{"formula": "rhombohedral BaCaTi2O6", "sg": "R3m", "xc": "GGA-PBEsol", "conduction-band effective mass [m_0]": 0.95}
{"formula": "Mo4Se7S", "case": "sheet, +2% biaxial strain in its plane", "xc": "GGA-PBEsol", "conduction-band effective mass [m_0]": 0.46}
{"formula": "SnO", "case": "sheet, +3% uniaxial strain along a shortest lattice vector, other dimensions held", "xc": "r²SCAN", "conduction-band effective mass [m_0]": 0.96}
{"formula": "hexagonal ScPbPCl2", "sg": "P-6m2", "xc": "rVV10", "conduction-band effective mass [m_0]": 0.41}
{"formula": "trigonal ScLuO3", "sg": "P3m1", "xc": "GGA-PBE", "conduction-band effective mass [m_0]": 1.02}
{"formula": "orthorhombic SnSiO4", "sg": "Cmmm", "xc": "PBEsol+U", "conduction-band effective mass [m_0]": 0.27}
{"formula": "monoclinic ScAlN2", "sg": "C2/m", "case": "(010) biaxial strain, ε = -0.8%", "xc": "GGA-PBE", "conduction-band effective mass [m_0]": 0.35}
{"formula": "Li2Co3TaO8", "sg": "R-3m", "xc": "PW91", "conduction-band effective mass [m_0]": 1.27}
{"formula": "Ba4Hf3ZrS12", "sg": "P-1", "xc": "r²SCAN", "conduction-band effective mass [m_0]": 0.32}
{"formula": "monoclinic zirconium titanate (ZrTiO4)", "sg": "Pc", "case": "(010) biaxial strain, ε = -2.4%", "xc": "GGA-PBEsol", "conduction-band effective mass [m_0]": 1.97}
{"formula": "rhombohedral Mg2AsI", "sg": "R3m", "xc": "vdW-DF", "conduction-band effective mass [m_0]": 0.17}
{"formula": "orthorhombic Ti2N2O", "sg": "Cmc21", "xc": "r²SCAN", "conduction-band effective mass [m_0]": 0.91}
{"formula": "monoclinic Al4AsSb2P", "sg": "Pm", "xc": "r²SCAN", "remark": "doubtful", "conduction-band effective mass [m_0]": 0.18}
{"formula": "GaB4P5", "sg": "Cm", "case": "+3.6% shear strain between [001] and [010]", "xc": "GFN1-xTB (tight binding)", "conduction-band effective mass [m_0]": 0.43}
{"formula": "trigonal InGaSe2", "sg": "P-3m1", "xc": "PBE+D3(BJ)", "conduction-band effective mass [m_0]": 0.08}
{"formula": "monoclinic Al5InGa2Sb2As6", "sg": "Pm", "xc": "GGA-PBE", "conduction-band effective mass [m_0]": 0.07}
{"formula": "arsenic (As)", "case": "ultrathin sheet, uniaxial ΔL/L0 = +2% along the in-plane direction orthogonal to a shortest lattice vector", "xc": "revTPSS", "conduction-band effective mass [m_0]": 0.38}
{"formula": "rhombohedral Ge5Si9", "sg": "R3m", "xc": "revTPSS", "conduction-band effective mass [m_0]": 0.26}
{"formula": "2H-tungsten diselenide", "sg": "P63/mmc", "xc": "GFN1-xTB (tight binding)", "conduction-band effective mass [m_0]": 0.56}
{"formula": "GeSi5", "sg": "Pm", "case": "+2.4% shear strain between [010] and [001]", "xc": "GGA-PBE", "conduction-band effective mass [m_0]": 0.37}
{"formula": "In2GaAlO6", "sg": "Cm", "case": "+2.25% uniaxial strain along [010]", "xc": "DFT-LDA", "conduction-band effective mass [m_0]": 0.23}
{"formula": "monoclinic zinc silicon nitride (ZnSiN2)", "sg": "P21/c", "case": "(001) biaxial strain, ε = -0.5%", "xc": "GGA-PBE", "conduction-band effective mass [m_0]": 0.32}
{"formula": "GaAlP2", "sg": "P3m1", "case": "-1.6% uniaxial strain along [0001]", "xc": "r²SCAN", "remark": "doubtful", "conduction-band effective mass [m_0]": 0.33}
{"formula": "monoclinic ScGa2AlN4", "sg": "Pm", "case": "uniaxial [010] strain of +2%", "xc": "GGA-PBE", "conduction-band effective mass [m_0]": 0.26}
{"formula": "orthorhombic manganese silicon nitride (MnSiN2)", "sg": "Pna21", "xc": "r²SCAN", "conduction-band effective mass [m_0]": 2.78}
{"formula": "tetragonal Ge5SiN8", "sg": "I-4", "xc": "rev-vdW-DF2", "conduction-band effective mass [m_0]": 0.24}
{"formula": "monoclinic SnSi5Ge6", "sg": "Pm", "case": "uniaxial [100] strain of +0.8%", "xc": "DFT-LDA", "remark": "doubtful: the gap is so narrow that the bands may be inverted", "conduction-band effective mass [m_0]": 0.35}
{"formula": "monoclinic SiGe3O8", "sg": "C2", "case": "-2.4% biaxial strain in (010), no Poisson relaxation", "xc": "GLLB-SC", "conduction-band effective mass [m_0]": 0.57}
{"formula": "MgZn3Se4", "sg": "Cm", "xc": "GGA-PBE", "conduction-band effective mass [m_0]": 0.11}
{"formula": "rhombohedral Ge2Si3", "sg": "R3m", "case": "(0001) biaxial strain, ε = +1%", "xc": "GGA-PBEsol", "remark": "doubtful", "conduction-band effective mass [m_0]": 0.29}
{"formula": "triclinic In2YAlN4", "sg": "P1", "xc": "mBJ", "conduction-band effective mass [m_0]": 0.25}
{"formula": "orthorhombic cadmium cobaltite (CdCo2O4)", "sg": "Pmmn", "xc": "r2SCAN+rVV10", "remark": "doubtful", "conduction-band effective mass [m_0]": 0.70}